DFT results

A (100) slab of Ag2InSbS4 in Pmn2_1 (terminated by Ag over S, from the bulk band edges) was studied in HSE06 hybrid DFT, where its electron affinity equals 5.2 eV.